Relaxed structures from a DFT study of interstitial O near the interface of amorphous HfO2 on monolayer WS2

They can include metastable forms and reference structures, such as a clean host or a free molecule. Learned potentials proposed many of the starting structures, and made any amorphous part.

A periodic cell (H8Hf46O97S32W16), relaxed in HSE06+D3(BJ):
199
Lattice="12.6808 0 0 0 10.9819 0 0 0 19.6542" pbc="T T T"
S 1.052 1.863 1.433
S 7.314 1.873 1.426
S 12.14 4.608 1.431
S 1.036 7.334 1.433
S 10.53 7.309 1.448
S 2.615 10.097 1.438
S 8.925 10.071 1.4
S 12.127 10.073 1.388
S 4.184 1.862 1.451
S 10.535 1.877 1.451
S 2.615 4.595 1.471
S 5.766 4.579 1.485
S 8.911 4.605 1.463
S 4.193 7.339 1.459
S 7.345 7.325 1.453
S 5.757 10.105 1.461
W 8.889 0.916 2.931
W 10.535 9.171 2.947
W 2.607 0.945 3.002
W 5.764 0.944 3.004
W 12.16 0.91 2.951
W 1.021 3.678 3.005
W 4.188 3.673 3.024
W 7.355 3.676 3.02
W 10.53 3.744 2.981
W 2.613 6.431 3.006
W 5.768 6.424 3.018
W 8.93 6.425 3.01
W 12.134 6.426 2.993
W 1.02 9.17 2.969
W 4.187 9.172 3.001
W 7.347 9.164 2.976
S 10.504 1.841 4.333
S 1.01 1.84 4.546
S 1.03 7.356 4.54
S 10.535 7.359 4.528
S 2.595 10.087 4.542
S 5.776 10.084 4.549
S 8.942 10.079 4.479
S 12.11 10.074 4.497
S 4.187 1.842 4.567
S 7.362 1.831 4.55
S 2.602 4.6 4.562
S 5.77 4.598 4.574
S 8.945 4.602 4.57
S 12.123 4.606 4.556
S 4.187 7.352 4.565
S 7.351 7.356 4.559
O 10.357 1.829 5.822
H 8.919 10.047 6.792
O 2.563 1.643 7.164
H 11.33 7.087 7.165
H 9.136 3.065 7.254
O 12.244 7.185 7.447
O 12.166 10.454 7.441
H 6.503 5.23 7.488
O 9.384 10.511 7.484
O 6.868 6.12 7.607
O 3.776 6.424 7.596
Hf 10.947 0.959 7.689
O 1.782 4.448 7.71
O 4.53 9.413 7.66
O 12.282 2.337 7.802
O 5.498 3.676 7.787
O 2.05 9.417 7.973
Hf 3.281 0.095 8.145
O 9.023 2.628 8.106
O 5.32 0.855 8.16
Hf 3.799 4.577 8.277
O 11.155 4.756 8.439
Hf 1.402 2.53 8.486
Hf 0.099 8.96 8.506
Hf 0.264 5.514 8.633
O 7.594 8.828 8.565
Hf 6.705 2.369 8.729
Hf 3.442 7.967 8.717
Hf 5.98 10.04 8.989
O 1.45 7.209 9.123
O 7.556 0.488 9.341
Hf 7.3 6.903 9.319
O 1.658 0.79 9.511
O 9.206 6.219 9.464
O 10.807 8.638 9.459
Hf 9.161 9.872 9.495
O 10.573 0.49 9.579
O 3.229 3.014 9.588
O 7.559 4.182 9.643
Hf 9.69 4.21 9.661
O 5.37 7.801 9.685
O 3.961 10.391 9.957
O 0.881 3.992 10.124
O 3.731 5.403 10.135
O 0.618 9.426 10.436
O 12.278 6.293 10.451
O 6.026 2.332 10.594
O 11.217 3.02 10.671
O 3.171 7.961 10.915
O 8.575 8.336 10.89
Hf 10.314 7.164 10.967
O 6.259 10.117 11.013
O 8.625 2.473 11.133
O 6.653 6.037 11.149
Hf 1.05 7.59 11.239
Hf 1.173 0.255 11.352
Hf 10.346 1.408 11.396
Hf 2.844 3.847 11.376
Hf 4.727 6.599 11.432
O 8.95 10.757 11.406
O 10.333 5.16 11.457
Hf 7.146 0.881 11.564
Hf 6.928 3.986 11.607
Hf 12.248 4.5 11.713
Hf 4.313 9.848 11.819
O 1.569 5.43 12.011
O 1.86 2.095 12.129
O 4.916 4.289 12.228
O 11.755 8.014 12.158
O 12.096 0.563 12.267
O 2.364 10.167 12.48
O 5.384 8.291 12.555
Hf 8.319 9.151 12.786
O 4.907 0.438 12.862
O 9.355 7.257 13.05
O 6.905 2.352 13.137
O 8.279 4.544 13.108
O 1.611 7.795 13.113
O 3.832 6.38 13.313
O 9.914 1.568 13.387
O 12.411 3.44 13.432
O 7.401 10.804 13.405
O 2.828 3.895 13.642
O 10.05 9.651 13.553
O 12.299 6.008 13.746
Hf 1.855 5.949 14.071
Hf 11.148 7.816 14.075
Hf 11.23 0.19 14.217
Hf 1.42 2.455 14.183
Hf 8.628 2.897 14.341
O 6.12 5.793 14.275
Hf 4.683 4.351 14.433
Hf 5.133 7.585 14.427
Hf 1.741 9.327 14.429
Hf 5.994 0.773 14.492
Hf 8.164 6.156 14.455
O 7.277 8.178 14.465
O 12.375 9.454 14.555
O 1.831 0.411 14.688
O 3.686 8.975 14.889
O 4.834 2.378 15.13
O 10.115 6.083 15.197
Hf 11.661 4.663 15.26
O 12.543 1.597 15.391
O 1.033 4.416 15.382
O 1.476 7.412 15.449
O 10.292 3.149 15.522
O 7.592 1.694 15.606
O 7.96 4.423 15.591
O 3.488 5.6 15.575
O 5.793 10.185 15.735
O 10.259 0.41 15.888
O 10.068 8.612 15.957
O 2.364 2.465 16.146
O 5.34 7.67 16.436
O 12.108 6.382 16.529
O 7.951 6.834 16.553
Hf 7.171 8.789 16.624
Hf 1.39 0.593 16.75
O 5.395 4.349 16.668
O 1.762 9.548 16.676
Hf 4 9.383 16.904
Hf 11.328 1.952 17.078
Hf 4.343 2.348 17.127
O 11.937 3.935 17.23
Hf 10.302 7.011 17.168
O 3.446 0.407 17.338
Hf 1.334 3.85 17.343
Hf 0.948 7.592 17.322
O 8.171 10.393 17.258
Hf 7.298 4.955 17.379
Hf 10.366 10.06 17.441
Hf 3.896 5.834 17.517
O 12.175 10.98 17.459
Hf 7.841 1.439 17.557
O 1.742 5.779 17.939
O 3.157 7.779 17.851
O 5.897 1.455 17.962
O 0.664 2.073 18.046
O 11.755 8.339 18.004
O 3.349 3.845 18.121
O 7.917 3.324 18.206
O 9.303 5.527 18.242
O 5.76 9.279 18.206
O 9.848 1.157 18.25
O 9.136 8.4 18.362
H 9.692 4.717 18.576
O 5.758 6.015 18.567
H 5.957 10.13 18.612
H 5.914 6.884 18.948
H 9.047 8.183 19.289

A periodic cell (H8Hf46O97S32W16, charge -1, net moment 1 μB), relaxed in HSE06+D3(BJ):
199
Lattice="12.6808 0 0 0 10.9819 0 0 0 19.6542" pbc="T T T"
S 1.431 1.709 1.488
S 4.589 1.712 1.516
S 7.746 1.704 1.507
S 10.932 1.713 1.498
S 6.175 4.437 1.53
S 9.349 4.421 1.526
S 12.521 4.433 1.503
S 3.015 4.452 1.533
S 1.433 7.181 1.498
S 4.584 7.206 1.539
S 7.744 7.175 1.506
S 10.931 7.162 1.479
S 3.022 9.946 1.499
S 12.535 9.937 1.454
S 6.168 9.951 1.522
S 9.344 9.954 1.486
W 9.345 0.791 3.04
W 12.521 0.778 3.023
W 9.342 6.268 3.046
W 12.522 6.27 3.043
W 1.425 9.021 3.029
W 7.757 9.017 3.039
W 10.948 9.014 3.001
W 2.999 0.795 3.054
W 6.172 0.789 3.069
W 1.42 3.526 3.063
W 4.594 3.53 3.078
W 7.759 3.525 3.071
W 10.942 3.525 3.07
W 3.009 6.281 3.077
W 6.171 6.276 3.074
W 4.594 9.032 3.074
S 9.365 9.915 4.544
S 1.394 1.689 4.585
S 4.581 1.696 4.621
S 7.765 1.691 4.618
S 10.934 1.671 4.596
S 3.005 4.444 4.627
S 6.179 4.449 4.625
S 9.351 4.447 4.617
S 12.524 4.453 4.614
S 1.415 7.202 4.602
S 4.593 7.202 4.631
S 7.766 7.197 4.606
S 10.926 7.199 4.566
S 2.99 9.947 4.603
S 6.19 9.935 4.618
S 12.52 9.923 4.554
H 9.361 10.225 6.729
O 2.48 1.691 7.125
H 11.305 7.105 7.05
H 9.723 3.289 7.219
O 12.344 2.472 7.269
O 12.192 7.233 7.395
O 12.042 10.477 7.38
H 6.375 5.249 7.467
O 4.478 9.395 7.53
O 9.378 10.821 7.479
O 6.762 6.128 7.591
O 3.655 6.497 7.564
O 5.334 3.732 7.743
O 1.669 4.484 7.683
Hf 11.08 1.128 7.908
O 1.937 9.428 7.86
Hf 3.198 0.085 7.972
O 9.478 2.728 7.965
O 5.161 0.874 8.092
Hf 3.646 4.652 8.234
O 11.102 4.855 8.369
Hf 12.668 9.006 8.434
Hf 1.259 2.533 8.452
O 7.511 8.912 8.463
Hf 0.208 5.581 8.607
Hf 6.441 2.388 8.724
Hf 3.344 8.042 8.694
Hf 5.868 10.063 8.897
O 1.367 7.27 9.109
Hf 7.204 7.011 9.243
O 7.403 0.585 9.283
O 9.089 6.279 9.386
O 10.663 8.728 9.387
Hf 9.029 9.993 9.44
O 1.951 0.78 9.499
O 7.545 4.022 9.542
O 12.597 1.269 9.562
O 3.084 3.116 9.551
Hf 9.632 4.297 9.561
O 5.285 7.824 9.639
O 10.299 0.598 9.667
O 3.881 10.226 9.784
O 0.731 4.071 10.091
O 3.582 5.485 10.104
O 12.16 6.39 10.41
O 0.493 9.493 10.361
O 5.816 2.381 10.581
O 11.006 3.11 10.681
O 8.435 8.396 10.83
Hf 10.189 7.259 10.899
O 3.072 7.996 10.909
O 6.108 10.155 10.93
O 6.566 6.01 11.011
Hf 0.95 0.383 11.237
Hf 0.928 7.684 11.194
O 8.405 2.468 11.285
Hf 2.685 3.921 11.329
O 10.199 5.268 11.399
Hf 4.644 6.611 11.391
O 8.756 10.799 11.404
Hf 10.167 1.485 11.461
Hf 6.938 0.908 11.574
Hf 6.837 4 11.561
Hf 12.101 4.596 11.693
Hf 4.141 9.855 11.713
O 1.419 5.49 11.986
O 1.68 2.179 12.079
O 11.606 8.096 12.124
O 4.805 4.38 12.181
O 11.922 0.625 12.319
O 2.198 10.248 12.376
O 5.263 8.336 12.499
Hf 8.174 9.204 12.747
O 4.795 0.458 12.771
O 9.195 7.315 13.017
O 8.134 4.592 13.087
O 1.472 7.853 13.071
O 6.678 2.422 13.16
O 3.696 6.434 13.269
O 12.233 3.5 13.4
O 7.241 10.848 13.399
O 9.746 1.591 13.452
O 9.895 9.694 13.546
O 2.695 3.937 13.598
O 12.139 6.059 13.694
Hf 1.721 6.008 14.033
Hf 10.994 7.863 14.041
Hf 1.255 2.514 14.137
Hf 11.085 0.22 14.233
O 5.975 5.86 14.228
Hf 8.451 2.937 14.332
Hf 4.551 4.395 14.38
Hf 8.014 6.213 14.432
Hf 4.985 7.649 14.381
O 7.123 8.234 14.447
Hf 1.601 9.404 14.355
Hf 5.811 0.82 14.457
O 12.233 9.482 14.546
O 1.674 0.478 14.641
O 3.537 9.041 14.838
O 4.653 2.416 15.098
Hf 11.503 4.71 15.222
O 9.961 6.137 15.171
O 0.881 4.469 15.332
O 12.386 1.653 15.377
O 1.35 7.472 15.399
O 10.123 3.211 15.515
O 3.347 5.64 15.527
O 7.418 1.727 15.595
O 7.799 4.478 15.566
O 5.632 10.231 15.713
O 10.101 0.46 15.904
O 9.915 8.667 15.957
O 2.201 2.516 16.111
O 5.175 7.712 16.401
O 11.962 6.446 16.471
O 7.795 6.888 16.537
O 5.25 4.396 16.62
Hf 7.005 8.837 16.601
O 1.618 9.609 16.628
Hf 1.233 0.653 16.718
Hf 3.839 9.438 16.868
Hf 11.168 2.009 17.073
Hf 4.191 2.403 17.095
O 11.789 3.997 17.194
Hf 10.16 7.063 17.151
O 3.292 0.465 17.302
Hf 1.181 3.902 17.305
Hf 0.807 7.65 17.267
O 8.01 10.425 17.273
O 12.029 0.051 17.447
Hf 7.153 5 17.364
Hf 7.687 1.479 17.548
Hf 3.748 5.886 17.469
Hf 10.217 10.11 17.453
O 3.005 7.831 17.818
O 5.742 1.517 17.945
O 1.596 5.833 17.883
O 0.513 2.131 18.027
O 11.629 8.386 17.973
O 3.195 3.9 18.076
O 7.776 3.366 18.179
O 9.136 5.592 18.238
O 5.582 9.328 18.181
O 9.699 1.21 18.252
O 9.029 8.44 18.377
H 9.512 4.807 18.642
O 5.598 6.006 18.552
H 5.789 10.168 18.604
H 5.74 6.822 19.039
H 8.91 8.213 19.299

A periodic cell (H8Hf46O97S32W16, charge -1, net moment 1 μB), relaxed in HSE06+D3(BJ):
199
Lattice="12.6808 0 0 0 10.9819 0 0 0 19.6542" pbc="T T T"
S 1.364 1.55 1.486
S 7.694 1.549 1.483
S 4.523 1.556 1.494
S 10.875 1.556 1.494
S 2.947 4.293 1.515
S 6.111 4.285 1.498
S 9.294 4.275 1.494
S 12.465 4.283 1.489
S 1.369 7.032 1.482
S 7.689 7.036 1.479
S 10.876 7.023 1.469
S 4.521 7.051 1.508
S 2.956 9.793 1.483
S 6.112 9.794 1.502
S 9.287 9.806 1.49
S 12.468 9.788 1.455
W 2.94 0.638 3.043
W 6.113 0.636 3.043
W 9.283 0.643 3.034
W 12.457 0.624 3.027
W 7.702 3.375 3.038
W 6.113 6.125 3.041
W 9.281 6.12 3.02
W 12.463 6.119 3.03
W 1.364 8.868 3.019
W 4.532 8.877 3.05
W 7.696 8.868 3.03
W 10.886 8.866 3.006
W 1.36 3.372 3.053
W 4.532 3.376 3.055
W 10.88 3.377 3.051
W 2.947 6.127 3.053
S 1.339 1.532 4.581
S 4.528 1.544 4.599
S 7.697 1.546 4.59
S 10.868 1.534 4.594
S 2.95 4.293 4.608
S 6.122 4.299 4.595
S 9.289 4.304 4.584
S 12.46 4.301 4.598
S 1.36 7.045 4.588
S 4.537 7.046 4.599
S 7.704 7.041 4.582
S 10.862 7.039 4.554
S 2.935 9.786 4.588
S 6.123 9.787 4.599
S 9.296 9.771 4.554
S 12.464 9.768 4.558
H 7.838 3.738 6.732
H 8.981 10.309 6.781
H 11.323 7.349 6.899
O 2.536 1.841 7.126
O 12.16 2.403 7.413
O 12.161 7.425 7.362
O 11.912 10.528 7.353
O 8.117 3.196 7.474
O 3.581 6.576 7.533
O 9.143 10.915 7.508
O 1.528 4.62 7.604
H 6.43 5.388 7.641
O 4.365 9.526 7.648
O 5.237 3.897 7.817
O 7.07 6.105 7.772
Hf 10.807 1.106 7.888
O 1.889 9.519 7.921
O 10.875 5.057 7.999
Hf 3.121 0.234 8.107
O 5.132 0.964 8.103
Hf 3.516 4.74 8.239
Hf 1.183 2.661 8.328
Hf 12.664 5.649 8.531
O 7.495 9.016 8.526
Hf 12.627 9.151 8.467
Hf 6.402 2.533 8.683
Hf 3.255 8.088 8.682
Hf 5.827 10.154 8.941
Hf 9.375 4.29 9.057
O 1.22 7.271 9.133
O 9.781 2.341 9.213
O 1.459 0.887 9.326
O 7.33 0.676 9.387
Hf 7.225 7.153 9.412
O 10.603 8.64 9.414
Hf 9.043 10.06 9.525
O 2.904 3.196 9.57
O 5.254 7.895 9.583
O 10.778 0.241 9.711
O 0.325 4.008 9.766
O 7.451 4.036 9.758
O 9.038 6.197 9.804
O 3.832 10.572 9.946
O 3.583 5.538 10.078
O 0.522 9.527 10.406
O 11.974 6.24 10.511
O 5.76 2.456 10.649
O 3.037 8.102 10.829
Hf 10.213 7.372 10.93
O 8.439 8.513 10.865
O 12.219 2.178 11.042
O 10.34 3.998 11.01
O 6.138 10.074 10.962
O 6.548 6.177 11.103
Hf 1.014 0.469 11.244
Hf 10.143 1.716 11.189
Hf 0.847 7.688 11.185
O 8.822 10.963 11.339
Hf 4.6 6.722 11.354
Hf 6.813 0.941 11.502
Hf 2.97 3.886 11.45
Hf 12.22 4.318 11.605
Hf 6.832 4.128 11.664
O 8.188 2.454 11.82
Hf 4.136 9.936 11.799
O 1.491 5.259 11.918
O 4.809 4.498 12.115
O 11.666 8.159 12.116
O 1.956 2.152 12.154
O 12.036 0.475 12.318
O 2.224 10.307 12.431
O 5.182 8.371 12.576
O 4.943 0.556 12.747
Hf 8.196 9.323 12.788
O 8.326 4.733 13.013
O 9.292 7.353 12.951
O 1.489 7.838 13.018
O 3.615 6.495 13.125
O 10.019 1.744 13.283
O 7.362 0.076 13.372
O 6.365 2.954 13.52
O 12.421 3.475 13.454
O 9.929 9.737 13.534
O 12.183 6.061 13.64
O 2.914 3.902 13.725
Hf 1.802 5.975 13.993
Hf 8.535 2.959 14.119
O 6.049 5.853 14.132
Hf 11.067 7.882 14.054
Hf 11.12 0.292 14.164
Hf 1.419 2.497 14.197
Hf 1.63 9.401 14.345
Hf 4.85 4.173 14.417
Hf 8.082 6.26 14.386
Hf 4.872 7.502 14.402
O 7.199 8.307 14.409
Hf 5.893 0.856 14.536
O 12.279 9.511 14.534
O 1.781 0.466 14.709
O 3.572 9.055 14.85
O 10.03 6.161 15.131
O 4.588 2.235 15.247
Hf 11.584 4.71 15.157
O 12.46 1.631 15.379
O 10.168 3.24 15.408
O 1 4.5 15.356
O 3.578 5.84 15.427
O 1.409 7.456 15.351
O 7.534 1.748 15.51
O 7.876 4.497 15.47
O 5.662 10.278 15.716
O 10.132 0.493 15.853
O 10.003 8.661 15.907
O 2.219 2.492 16.2
O 12.025 6.456 16.417
O 5.231 7.729 16.395
O 5.332 4.332 16.541
O 7.85 6.901 16.495
Hf 7.036 8.831 16.544
O 1.646 9.591 16.63
Hf 1.248 0.634 16.754
Hf 3.878 9.445 16.871
Hf 11.199 2.023 17.019
O 11.822 4.007 17.139
Hf 10.226 7.056 17.117
Hf 4.208 2.327 17.202
Hf 0.858 7.647 17.228
O 8.07 10.415 17.192
Hf 1.21 3.907 17.328
Hf 7.241 4.976 17.272
O 12.049 0.048 17.436
O 3.297 0.438 17.426
Hf 3.816 5.913 17.409
Hf 10.255 10.112 17.391
Hf 7.775 1.478 17.466
O 1.659 5.844 17.845
O 3.065 7.833 17.809
O 5.839 1.48 17.944
O 0.497 2.141 18.049
O 11.687 8.364 17.951
O 7.864 3.357 18.109
O 3.263 3.94 18.051
O 9.74 1.202 18.214
O 9.194 5.587 18.197
O 5.635 9.371 18.153
O 9.094 8.445 18.334
O 5.672 5.959 18.478
H 5.841 10.245 18.506
H 9.563 4.793 18.588
H 5.843 6.757 18.986
H 9.023 8.243 19.266

A periodic cell (H8Hf46O97S32W16, charge -2), relaxed in HSE06+D3(BJ):
199
Lattice="12.6808 0 0 0 10.9819 0 0 0 19.6542" pbc="T T T"
S 1.396 1.6 1.488
S 4.553 1.604 1.498
S 7.723 1.598 1.488
S 10.905 1.605 1.495
S 2.978 4.343 1.517
S 6.143 4.334 1.504
S 9.321 4.322 1.498
S 12.494 4.331 1.492
S 1.4 7.079 1.484
S 4.552 7.099 1.512
S 7.715 7.082 1.484
S 10.906 7.07 1.471
S 2.987 9.843 1.486
S 6.141 9.843 1.503
S 12.499 9.838 1.455
S 9.315 9.858 1.492
W 2.97 0.687 3.047
W 6.143 0.685 3.047
W 9.314 0.693 3.038
W 12.489 0.674 3.028
W 7.731 3.423 3.045
W 6.142 6.173 3.048
W 9.309 6.168 3.023
W 12.493 6.167 3.033
W 1.394 8.917 3.021
W 7.725 8.916 3.032
W 10.917 8.915 3.006
W 1.391 3.421 3.056
W 4.562 3.425 3.058
W 10.909 3.425 3.054
W 2.978 6.175 3.057
W 4.562 8.926 3.054
S 1.369 1.583 4.587
S 4.556 1.593 4.605
S 7.727 1.592 4.596
S 10.901 1.583 4.597
S 2.98 4.341 4.61
S 6.15 4.347 4.601
S 12.49 4.348 4.602
S 9.32 4.352 4.589
S 1.389 7.095 4.59
S 4.565 7.096 4.606
S 7.734 7.09 4.587
S 10.89 7.088 4.553
S 2.963 9.835 4.591
S 6.153 9.835 4.603
S 9.328 9.818 4.555
S 12.495 9.817 4.559
H 7.851 3.751 6.766
H 9.041 10.279 6.788
H 11.306 7.355 6.917
O 2.523 1.825 7.16
O 12.164 7.418 7.342
O 11.921 10.5 7.329
O 12.174 2.397 7.49
O 8.139 3.162 7.468
O 1.565 4.565 7.532
O 3.583 6.544 7.523
O 9.161 10.893 7.515
H 6.383 5.356 7.624
O 4.367 9.497 7.637
O 6.994 6.104 7.729
O 5.252 3.87 7.795
Hf 10.836 1.07 7.929
O 1.892 9.498 7.912
O 10.92 4.976 8.034
Hf 3.122 0.209 8.116
O 5.147 0.933 8.082
Hf 3.518 4.7 8.223
Hf 1.196 2.625 8.417
Hf 0.036 5.637 8.482
O 7.499 8.977 8.518
Hf 12.629 9.137 8.484
Hf 6.413 2.5 8.671
Hf 3.255 8.061 8.674
Hf 5.829 10.12 8.944
Hf 9.409 4.218 9.095
O 1.219 7.268 9.114
O 1.472 0.827 9.348
O 9.742 2.245 9.252
O 7.333 0.632 9.379
Hf 7.213 7.109 9.386
O 10.595 8.582 9.397
Hf 9.053 10.013 9.524
O 3.001 3.136 9.573
O 5.245 7.869 9.574
O 10.836 0.154 9.711
O 7.459 4.015 9.745
O 9.024 6.158 9.75
O 0.619 4.158 9.771
O 3.871 10.544 9.928
O 3.527 5.539 10.065
O 0.502 9.482 10.417
O 11.961 6.195 10.468
O 5.792 2.422 10.633
O 3.023 8.093 10.819
O 8.44 8.465 10.848
O 12.203 2.205 10.867
Hf 10.209 7.303 10.909
O 10.334 3.987 11.002
O 6.149 10.035 10.972
O 6.525 6.146 11.084
Hf 10.25 1.64 11.219
Hf 0.828 7.627 11.187
Hf 0.851 0.485 11.262
Hf 4.581 6.712 11.342
O 8.842 10.916 11.334
Hf 2.904 3.917 11.423
Hf 6.845 0.908 11.48
Hf 12.251 4.162 11.495
Hf 6.816 4.093 11.649
Hf 4.09 9.941 11.794
O 8.195 2.429 11.854
O 1.434 5.311 11.957
O 1.837 2.201 12.143
O 4.774 4.468 12.083
O 11.641 8.091 12.117
O 11.912 0.266 12.335
O 2.189 10.354 12.415
O 5.136 8.363 12.569
O 4.933 0.556 12.724
Hf 8.176 9.29 12.763
O 9.261 7.32 12.944
O 8.304 4.728 13.005
O 1.487 7.862 13.013
O 3.592 6.468 13.115
O 10.034 1.737 13.3
O 7.347 0.048 13.36
O 12.389 3.516 13.445
O 6.342 2.958 13.516
O 9.877 9.703 13.573
O 2.882 3.899 13.71
O 12.218 6.146 13.792
Hf 1.757 5.985 14.004
Hf 8.533 2.948 14.094
O 6.023 5.847 14.12
Hf 11.031 7.872 14.061
Hf 11.101 0.249 14.169
Hf 1.376 2.521 14.194
Hf 1.601 9.415 14.331
Hf 4.818 4.17 14.387
Hf 8.058 6.249 14.383
Hf 4.834 7.491 14.387
O 7.17 8.291 14.396
Hf 5.877 0.858 14.503
O 12.253 9.469 14.59
O 1.743 0.476 14.704
O 3.543 9.061 14.838
O 4.567 2.233 15.228
Hf 11.567 4.721 15.182
O 10.01 6.173 15.155
O 12.43 1.635 15.378
O 10.144 3.246 15.413
O 0.982 4.488 15.37
O 3.556 5.835 15.425
O 1.408 7.467 15.374
O 7.523 1.737 15.483
O 7.858 4.494 15.464
O 5.641 10.283 15.698
O 10.092 0.489 15.876
O 9.965 8.657 15.943
O 2.205 2.493 16.2
O 5.201 7.73 16.382
O 5.312 4.325 16.534
O 12.01 6.419 16.513
O 7.813 6.904 16.509
Hf 7.004 8.834 16.512
O 1.638 9.602 16.642
Hf 1.233 0.64 16.751
Hf 3.851 9.446 16.859
Hf 11.174 2.014 17.014
Hf 10.213 7.061 17.146
Hf 4.201 2.328 17.184
O 11.807 3.985 17.152
Hf 0.849 7.648 17.237
O 8.041 10.391 17.223
Hf 1.198 3.898 17.338
Hf 7.218 4.968 17.26
O 12.033 0.056 17.439
O 3.288 0.442 17.42
Hf 7.772 1.464 17.436
Hf 3.798 5.91 17.402
Hf 10.241 10.108 17.41
O 3.052 7.835 17.818
O 5.836 1.477 17.925
O 1.661 5.837 17.859
O 11.685 8.392 17.959
O 0.497 2.134 18.064
O 7.846 3.346 18.094
O 3.257 3.93 18.056
O 5.609 9.371 18.141
O 9.72 1.201 18.234
O 9.172 5.578 18.201
O 9.118 8.44 18.394
O 5.653 5.965 18.478
H 5.827 10.249 18.477
H 9.544 4.768 18.554
H 5.832 6.796 18.925
H 9.084 8.231 19.325
